According to r2SCAN, HgZnTe2 (space group P-4m2) has a magnetic moment per atom of 0.00 μB per atom.

According to r2SCAN, the (100) surface plane of potassium aurate(III) (KAuO2) (space group Pmmm) has a specific surface energy of 0.29 J/m^2.

According to anisotropic Eliashberg theory in PBEsol, Ni3ZnN (space group Pm-3m) has an anisotropic Eliashberg Tc of 12.0 K. Measurements on it find a superconducting temperature of 3 K (perovskite, approximate).

At the first-order quasi-harmonic phonons in HSE06 (with r²SCAN's k-mesh correction) level, Mg4B6O13 (space group I-43m) shows a mean atomic volume at 300 K from the HSE06 hybrid functional with lattice vibrations included of 9.17 Å3/atom, a fraction of the positive contribution to thermal expansion canceled by modes with negative Grüneisen parameters at 300 K (HSE06) of 12 %, a lattice thermal expansion coefficient (1/a)(da/dT) at 300 K using HSE06 of 3.0 10⁻⁶/K, a HSE06 αb at 300 K of 3.0 10⁻⁶/K, a thermal expansion coefficient along the c axis at 300 K (HSE06) of 3.0 10⁻⁶/K and a minimum linear thermal expansion coefficient over all directions at 300 K (HSE06) of 3.0 10⁻⁶/K.